Relaxed structures from a DFT study of the reaction AlH(CH3)2* → Al(CH3)2* + H* on Al-terminated θ-CuAl2(001) precovered with 6.8 I per nm²

They can include metastable forms and reference structures, such as a clean host or a free molecule. Learned potentials proposed many of the starting structures, and made any amorphous part.

A slab (Al64Cu24I10), relaxed in rev-vdW-DF2 with the first 48 atoms held:
98
Lattice="12.0884 0 0 0 12.0884 0 0 0 27.5" pbc="T T F"
Al 3.979 0.957 6
Al 10.023 0.957 6
Al 0.957 2.065 6
Al 7.001 2.065 6
Al 5.088 3.979 6
Al 11.132 3.979 6
Al 2.065 5.088 6
Al 8.11 5.088 6
Al 3.979 7.001 6
Al 10.023 7.001 6
Al 0.957 8.11 6
Al 7.001 8.11 6
Al 5.088 10.023 6
Al 11.132 10.023 6
Al 2.065 11.132 6
Al 8.11 11.132 6
Cu 0 0 7.218
Cu 6.044 0 7.218
Cu 3.022 3.022 7.218
Cu 9.066 3.022 7.218
Cu 0 6.044 7.218
Cu 6.044 6.044 7.218
Cu 3.022 9.066 7.218
Cu 9.066 9.066 7.218
Al 2.065 0.957 8.435
Al 8.11 0.957 8.435
Al 5.088 2.065 8.435
Al 11.132 2.065 8.435
Al 0.957 3.979 8.435
Al 7.001 3.979 8.435
Al 3.979 5.088 8.435
Al 10.023 5.088 8.435
Al 2.065 7.001 8.435
Al 8.11 7.001 8.435
Al 5.088 8.11 8.435
Al 11.132 8.11 8.435
Al 0.957 10.023 8.435
Al 7.001 10.023 8.435
Al 3.979 11.132 8.435
Al 10.023 11.132 8.435
Cu 0 0 9.653
Cu 6.044 0 9.653
Cu 3.022 3.022 9.653
Cu 9.066 3.022 9.653
Cu 0 6.044 9.653
Cu 6.044 6.044 9.653
Cu 3.022 9.066 9.653
Cu 9.066 9.066 9.653
Al 3.932 0.893 10.69
Al 8.162 5.148 10.697
Al 0.957 2.085 10.838
Al 5.126 3.958 10.85
Al 2.085 5.111 10.752
Al 10.043 7.022 10.849
Al 6.989 8.119 10.825
Al 8.143 11.147 10.836
Al 10.021 0.951 10.863
Al 7.011 2.045 10.902
Al 11.124 3.978 10.859
Al 3.961 7.024 10.873
Al 0.926 8.128 10.924
Al 5.077 10.03 10.941
Al 11.119 10.046 10.891
Al 2.033 11.097 10.934
Cu 3.051 2.991 12.026
Cu 9.047 3.007 12.107
Cu 12.076 6.02 12.102
Cu 6.01 6.081 12.098
Cu 6.093 12.076 12.121
Cu 0.018 0.063 12.224
Cu 9.066 9.02 12.158
Cu 3.002 9.059 12.22
Al 3.904 5.093 13.14
Al 4.687 1.623 13.222
Al 11.194 2.253 13.173
Al 7.27 4.296 13.154
Al 9.974 5.152 13.209
Al 6.998 9.965 13.169
Al 8.178 0.92 13.331
Al 1.208 4.111 13.282
Al 11.139 8.086 13.31
Al 0.906 10.049 13.319
Al 1.985 1.133 13.435
Al 1.952 6.979 13.436
Al 7.977 7.099 13.408
Al 4.986 7.983 13.372
Al 10.089 11.016 13.4
Al 3.974 11.051 13.531
I 5.445 3.571 15.082
I 10.588 3.907 15.517
I 5.84 10.476 15.584
I 0.359 7.214 15.668
I 1.989 10.759 15.706
I 1.913 2.583 15.778
I 4.149 7.115 15.773
I 8.023 1.33 15.914
I 10.262 10.395 15.914
I 8.033 7.017 16
